First-principles data

compound; symmetry; case; functional; remark; result
Si; -; Siᵢ center, net magnetization 1 μB (q = +1), 0 μB (q = 0), metastable geometry for q = 0; DD-r2SCAN; one charge is never the lowest (negative U); "mass-weighted displacement ΔQ between the charge states (+1/0) 3.83 amu^½ Å; largest displacement of an atom between the charge states (+1/0) 0.67 Å"
α-Al₂O₃; -; Nᵢ center, N↑ − N↓ equivalent to 0 μB at q = +3 and 1 μB at q = +2; DD-r2SCAN; the same atoms are lower as another defect; "mass-weighted displacement ΔQ between the charge states (+3/+2) 4.03 amu^½ Å; largest displacement of an atom between the charge states (+3/+2) 0.59 Å"
monoclinic HfO2; P21/c; S on O's site next to a vacancy of O, on the O site with 3 Hf neighbours at a mean 2.08 Å and the O site with 3 Hf neighbours at a mean 2.08 Å, net spin 1 μB at charge +1 and 0 μB at charge 0, in a metastable form at charge 0; HISS; -; "mass-weighted displacement ΔQ between the charge states (+1/0) 3.46 amu^½ Å; largest displacement of an atom between the charge states (+1/0) 0.16 Å"
beta-Si₃N₄; -; Mg_Si–Hᵢ complex, net magnetization 1 μB (q = 0), 0 μB (q = -1), metastable geometry for q = -1; DD-r2SCAN; -; "mass-weighted displacement ΔQ between the charge states (0/-1) 1.06 amu^½ Å; largest displacement of an atom between the charge states (0/-1) 0.10 Å"